First-principles data

[r²SCAN] S11Y8 [#63]: mean Bader charge (Y) = 1.97 e, mean Bader charge (S) = -1.43 e
[r²SCAN] MgPd4Ag3 [I4/mmm]: mean Bader charge (Mg) = 1.60 e, mean Bader charge (Pd) = -0.41 e, mean Bader charge (Ag) = 0.01 e
[r²SCAN] Cr4MoRu [#216]: mean Bader charge (Mo) = 0.28 e, mean Bader charge (Cr) = 0.13 e, mean Bader charge (Ru) = -0.79 e
[r²SCAN+U] BNiO5Rh [#2]: mean Bader charge (Ni) = 1.40 e, mean Bader charge (Rh) = 1.79 e, mean Bader charge (B) = 2.42 e, mean Bader charge (O) = -1.12 e
[r²SCAN] Hf2MgN6Zr3 [#12]: mean Bader charge (Mg) = 1.73 e, mean Bader charge (Hf) = 2.17 e, mean Bader charge (Zr) = 1.99 e, mean Bader charge (N) = -2.01 e
[r²SCAN] Gd3O7Re [#63]: mean Bader charge (Gd) = 2.18 e, mean Bader charge (Re) = 2.57 e, mean Bader charge (O) = -1.30 e
[r²SCAN] FePdSi [#129]: mean Bader charge (Fe) = 0.13 e, mean Bader charge (Pd) = -0.39 e, mean Bader charge (Si) = 0.26 e
[r²SCAN] BiO8Se2Tl [#148]: mean Bader charge (Tl) = 0.87 e, mean Bader charge (Bi) = 2.17 e, mean Bader charge (Se) = 2.95 e, mean Bader charge (O) = -1.12 e